1. Si3N4, struck N lattice atom, β-Si3N4 structure, on a threefold axis, bonded to 3 Si, 182-atom cell at 0 K, kicked about 3° off the line of one of its bonds, towards that neighbour, 3° from pointing at a bonded neighbour, 87° from the c axis, on a line that passes 0.1 Å from the Si atom 1.7 Å ahead: r2SCAN molecular dynamics peak kinetic energy of any non-PKA atom (35.7 eV recoil) 23.3 eV, peak kinetic energy of any non-PKA atom (42.8 eV recoil) 28.7 eV, peak kinetic energy of any non-PKA atom (46.9 eV recoil) 31.9 eV, peak kinetic energy of any non-PKA atom (51.4 eV recoil) 35.5 eV, peak kinetic energy of any non-PKA atom (56.3 eV recoil) 39.3 eV, peak kinetic energy of any non-PKA atom (61.6 eV recoil) 43.5 eV